Computed values

crystal; system; theory; remark; out-of-plane internal field E_int in the film (positive if parallel to the polarization) [MV/cm]
(001)-oriented polar orthorhombic Hf0.5Zr0.5O2 (space group Pca2_1) between short-circuited titanium-terminated TiN(111) electrodes; 8 cation planes thick, ordered alloy, rock-salt TiN strained to fit the film, abrupt single-domain model, polarization counted from cubic fluorite, with 1 O added for each outermost cation at its top interface, polarized toward the top interface; RPBE on r2SCAN+rVV10 geometries; "not checked against measurements; a band edge is near the Fermi level in r2SCAN+rVV10, so carriers may spill into the film"; -2.9
short-circuited CoSi2(001)/ZrO2(001)/CoSi2(001) capacitor with a ferroelectric Pca2_1 film and Co-terminated electrodes; 8 cation planes thick, fluorite-type CoSi2 strained to fit the film, abrupt single-domain model, polarization counted from cubic fluorite; self-consistent HSE06 on r2SCAN+rVV10 geometries; "not checked against measurements; a hybrid is unreliable in the metal"; 7.3
a shorted capacitor of polar (Pca21) HfO2 (001) between Ta-ended TaN(111) electrodes; 8 cation planes thick, rock-salt TaN strained to fit the film, abrupt single-domain model, polarization counted from cubic fluorite; r2SCAN+rVV10; "not checked against measurements; an electrode reconstructed"; 3.8
short-circuited capacitor of tetragonal P4mm KNbO3(001) with VN(001) electrodes; 17 cation planes thick, ending in KO, rock-salt VN strained to fit the film, abrupt single-domain model, polarity named as it started; RPBE on r2SCAN+rVV10 geometries; "not checked against measurements; the film lost most of its polarization as it relaxed; carriers spilled into the film in r2SCAN+rVV10, so barriers and fields reflect a pinned band edge, not the interface; rough, as the potential in the film isn't linear"; -0.1
polar tetragonal (P4mm) BaTiO3(001) slab between the (001) faces of two short-circuited palladium electrodes; 17 cation planes thick, ending in BaO, fcc Pd strained to fit the film, abrupt single-domain model; LDA on r2SCAN+rVV10 geometries; not checked against measurements; -0.9
a shorted capacitor of polar (Pca21) HfO2 (111) between Pt(111) electrodes; 6 cation planes thick, fcc Pt strained to fit the film, abrupt single-domain model, polarization counted from cubic fluorite; TASK on r2SCAN+rVV10 geometries; "not checked against measurements; an electrode reconstructed"; 0.8
shorted FeCAP made of (111)-oriented Pca21 Hf0.5Zr0.5O2 and Ru(0001) electrodes; 6 cation planes thick, ordered alloy, hcp Ru strained to fit the film, abrupt single-domain model, polarization counted from cubic fluorite, with 1/2 F added for each outermost cation at its top interface, polarized toward the top interface; PBEsol on r2SCAN+rVV10 geometries; not checked against measurements; 1.5
shorted FeCAP made of (001)-oriented Pca21 Hf0.5Zr0.5O2 and W(110) electrodes; 8 cation planes thick, ordered alloy, bcc W strained to fit the film, abrupt single-domain model, polarization counted from cubic fluorite, with 1/6 O removed for each outermost cation at its top interface, polarized toward the top interface; LDA on r2SCAN+rVV10 geometries; not checked against measurements; 0.6
a shorted capacitor of tetragonal (P4mm) BaTiO3 (001) between Co-ended CoAl(001) electrodes; 17 cation planes thick, ending in TiO2, CsCl-type CoAl strained to fit the film, abrupt single-domain model; PBEsol on r2SCAN+rVV10 geometries; "not checked against measurements; carriers spilled into the film in r2SCAN+rVV10, so barriers and fields reflect a pinned band edge, not the interface"; -1.8
a shorted capacitor of wurtzite GaN (0001) between Ti(0001) electrodes; 8 cation planes thick, hcp Ti strained to fit the film, single domain; RPBE on r2SCAN+rVV10 geometries; "not checked against measurements; an electrode reconstructed; an interface reacted; carriers spilled into the film in r2SCAN+rVV10, so barriers and fields reflect a pinned band edge, not the interface"; 6.6
shorted capacitor of polar (Pca21) Hf0.5Zr0.5O2 (001) on W(110) and under Mo(110); 8 cation planes thick, ordered alloy, bcc W and bcc Mo strained to fit the film, abrupt single-domain model, polarization counted from cubic fluorite, polarized away from the top interface; RPBE on r2SCAN+rVV10 geometries; "not checked against measurements; sensitive to the k-mesh"; 1.1
short-circuited Ag(111)/wurtzite AlN(0001)/Ag(111) capacitor; 8 cation planes thick, fcc Ag strained to fit the film, abrupt single-domain model; PBEsol on r2SCAN+rVV10 geometries; "not checked against measurements; the electrode is strained by up to 5.3%; an electrode reconstructed"; -6.7
(0001)-oriented wurtzite-type AlN between B-terminated ZrB2(0001) electrodes at zero bias; 8 cation planes thick, AlB2-type ZrB2 strained to fit the film, abrupt single-domain model; LDA on r2SCAN+rVV10 geometries; not checked against measurements; 7.4
shorted FeCAP made of (001)-oriented Pca21 HfO2 and Al(111) electrodes; 8 cation planes thick, fcc Al strained to fit the film, abrupt single-domain model, polarization counted from cubic fluorite; TASK on r2SCAN+rVV10 geometries; "not checked against measurements; the electrode is strained by up to 7.3%"; 0.8
capacitor at V = 0 (film: wurtzite Al0.67Sc0.33N (0001), both electrodes: TaN (111) with N termination); 8 cation planes thick, ordered alloy with zigzag chains of the rarer cation, rock-salt TaN strained to fit the film, abrupt single-domain model; TASK on r2SCAN+rVV10 geometries; "not checked against measurements; the electrode is strained by up to 5.4%; an electrode reconstructed"; 0.0
a shorted capacitor of polar (Pca21) ZrO2 (001) between Ag(111) electrodes; 8 cation planes thick, fcc Ag strained to fit the film, abrupt single-domain model, polarization counted from cubic fluorite; LDA on r2SCAN+rVV10 geometries; "not checked against measurements; the electrode is strained by up to 5.3%"; -1.0
shorted FeCAP made of (001)-oriented Pca21 Hf0.5Zr0.5O2 and Mo(110) electrodes; 8 cation planes thick, ordered alloy, bcc Mo strained to fit the film, abrupt single-domain model, polarization counted from cubic fluorite, with Y in place of all the outermost cations and 1/2 O removed for each outermost cation at its top interface, polarized away from the top interface; RPBE on r2SCAN+rVV10 geometries; not checked against measurements; -9.1
a shorted capacitor of wurtzite AlN (0001) between Ti-ended TiC(111) electrodes; 8 cation planes thick, rock-salt TiC strained to fit the film, abrupt single-domain model; TASK on r2SCAN+rVV10 geometries; not checked against measurements; 5.6
capacitor at V = 0 (film: wurtzite GaN (0001), both electrodes: CoSi2 (111) with Si termination); 8 cation planes thick, fluorite-type CoSi2 strained to fit the film, abrupt single-domain model; PBEsol on r2SCAN+rVV10 geometries; "not checked against measurements; an electrode reconstructed; a band edge is near the Fermi level in r2SCAN+rVV10, so carriers may spill into the film"; 4.5
shorted MIM structure with ruthenium-terminated RuAl(001) plates and a (001)-oriented P4mm KNbO3 insulator; 17 cation planes thick, ending in NbO2, CsCl-type RuAl strained to fit the film, abrupt single-domain model; LDA on r2SCAN+rVV10 geometries; "not checked against measurements; the electrode is strained by up to 5.8%; sensitive to the k-mesh; carriers spilled into the film in r2SCAN+rVV10, so barriers and fields reflect a pinned band edge, not the interface"; -2.2
shorted MIM structure with ruthenium-terminated RuAl(001) plates and a (001)-oriented P4mm BaTiO3 insulator; 17 cation planes thick, ending in TiO2, CsCl-type RuAl strained to fit the film, abrupt single-domain model; TASK on r2SCAN+rVV10 geometries; "not checked against measurements; the electrode is strained by up to 5.9%; carriers spilled into the film in r2SCAN+rVV10, so barriers and fields reflect a pinned band edge, not the interface"; -2.4
a shorted capacitor of wurtzite Al0.75Y0.25N (0001) between Ta-ended TaN(111) electrodes; 8 cation planes thick, ordered alloy with zigzag chains of the rarer cation, rock-salt TaN strained to fit the film, abrupt single-domain model; RPBE on r2SCAN+rVV10 geometries; "not checked against measurements; the electrode is strained by up to 7.8%; an electrode reconstructed"; 2.1
a shorted capacitor of wurtzite AlN (0001) between NiSi2(110) electrodes; 8 cation planes thick, fluorite-type NiSi2 strained to fit the film, abrupt single-domain model; RPBE on r2SCAN+rVV10 geometries; "not checked against measurements; an electrode reconstructed"; 3.6
short-circuited Pt(111)/wurtzite Al0.67Sc0.33N(0001)/Pt(111) capacitor; 8 cation planes thick, ordered alloy with zigzag chains of the rarer cation, fcc Pt strained to fit the film, single domain, with 1 N added for each outermost cation at its top interface, polarized away from the top interface; PBEsol on r2SCAN+rVV10 geometries; "not checked against measurements; an interface reacted"; -0.5
shorted SrRuO3(001)/PbTiO3(001)/SrRuO3(001) MFM stack (tetragonal P4mm ferroelectric, SrO electrode termination); 17 cation planes thick, ending in TiO2, at -2% biaxial strain, cubic perovskite SrRuO3 strained to fit the film, abrupt single-domain model; TASK on r2SCAN+rVV10 geometries; "not checked against measurements; sensitive to spin; carriers spilled into the film in r2SCAN+rVV10, so barriers and fields reflect a pinned band edge, not the interface"; -7.9
(001)-oriented polar orthorhombic HfO2 (space group Pca2_1) between short-circuited tantalum-terminated TaC(111) electrodes; 8 cation planes thick, rock-salt TaC strained to fit the film, abrupt single-domain model, polarization counted from cubic fluorite; RPBE on r2SCAN+rVV10 geometries; not checked against measurements; 3.4
shorted SrIrO3(001)/BaTiO3(001)/SrIrO3(001) MFM stack (tetragonal P4mm ferroelectric, SrO electrode termination); 17 cation planes thick, ending in TiO2, cubic perovskite SrIrO3 strained to fit the film, abrupt single-domain model; r2SCAN+rVV10; not checked against measurements; -1.9
capacitor at V = 0 (film: wurtzite GaN (0001), both electrodes: ZrN (111) with N termination); 8 cation planes thick, rock-salt ZrN strained to fit the film, abrupt single-domain model; RPBE on r2SCAN+rVV10 geometries; "not checked against measurements; carriers spilled into the film in r2SCAN+rVV10, so barriers and fields reflect a pinned band edge, not the interface"; 6.1
shorted FeCAP made of (001)-oriented Pca21 ZrO2 and Pd(111) electrodes; 8 cation planes thick, fcc Pd strained to fit the film, abrupt single-domain model, polarization counted from cubic fluorite; PBEsol on r2SCAN+rVV10 geometries; "not checked against measurements; the electrode is strained by up to 5.9%"; 1.7
capacitor at V = 0 (film: wurtzite Al0.67Sc0.33N (0001), both electrodes: TiN (111) with Ti termination); 8 cation planes thick, ordered alloy with zigzag chains of the rarer cation, at -2% biaxial strain, rock-salt TiN strained to fit the film, abrupt single-domain model; LDA on r2SCAN+rVV10 geometries; "not checked against measurements; the electrode is strained by up to 7.5%"; 5.9
(0001)-oriented wurtzite-type Al0.67Sc0.33N between Ti-terminated TiB2(0001) electrodes at zero bias; 8 cation planes thick, ordered alloy with zigzag chains of the rarer cation, AlB2-type TiB2 strained to fit the film, abrupt single-domain model; r2SCAN+rVV10; "not checked against measurements; the electrode is strained by up to 6.8%; sensitive to spin"; 6.8
polar tetragonal (P4mm) PbTiO3(001) slab between the (001) faces of two short-circuited platinum electrodes; 17 cation planes thick, ending in PbO, fcc Pt strained to fit the film, single domain, with Ba in place of all the outermost cations at its top interface, polarized away from the top interface; RPBE on r2SCAN+rVV10 geometries; "not checked against measurements; an interface reacted"; -1.7